tantalum tungsten oxide Ta3WO8 (space group Cmmm); DFT-r2SCAN; mean density of states in a window of roughly ±0.4 eV centred on EF: 0.395 states/eV per atom